{"compound": "Zr₃O", "space_group": "P6₃22, No. 182", "system": "biaxially strained by +1% in the (101̄0) plane", "method": "DFT-PBEsol", "remark": "doubtful: the average over energy may be far from the value at the Fermi level itself, and can even change the other way", "density of states within about 0.2 eV of the Fermi level [states/eV per atom]": 0.725}
{"compound": "BiAlAsSb", "space_group": "R3m, No. 160", "method": "DFT (LDA)", "density of states within about 0.2 eV of the Fermi level [states/eV per atom]": 0.516, "mean Fermi velocity [10⁵ m/s]": 9.640}